First-principles data

| compound | symmetry | case | theory | remark | result |
|---|---|---|---|---|---|
| tetragonal Ca1 Mg6 O8 Zn1 | P4/mmm | neutral vacant magnesium site (site 3 of 3), supercell of 32 atoms | optB88-vdW | doubtful: the moment doesn't fit the electron count, so bands are partly filled on this k-mesh | net μ_spin per cell 1.778 μ_B; maximum local spin moment 0.225 μ_B |
| trigonal Nd2 O2 S1 | P-3m1 | - | MS0 | - | maximum local spin moment 2.544 μ_B |
| (10-10)-oriented hexagonal Al3 Co2 Hf3 Rh1 surface | P-62m | slab thickness = 17.8 Å | HSE12s | - | D(E) averaged from about 0.2 eV below to about 0.2 eV above E_F 0.501 states/eV per atom |
| TiSiO4 | Pmmm | - | PBEsol | - | hole effective mass (harmonic mean over directions) 1.973 m0 |
| (100)-oriented tetragonal Ru1 Si1 Y1 surface | P4/nmm | slab thickness = 14.6 Å | HSE06 | - | workfunction 3.71 eV |
| 1T-PtSe2 | - | neutral interstitial oxygen, supercell of 27 atoms | r2SCAN+D3(BJ) | - | D(E) averaged from about 0.4 eV below to about 0.4 eV above E_F 0.178 states/eV per atom |
| monoclinic Cd2 Nb2 O7 | C2/m | - | HSE06 | - | calculated band gap 4.71 eV |
| In2 Pd1 Zr1 | - | (001)-oriented film, roughly 10 angstroms thick, using the ordered phase's crystallographic axes | PBEsol | - | D(E) averaged from about 0.2 eV below to about 0.2 eV above E_F 0.650 states/eV per atom |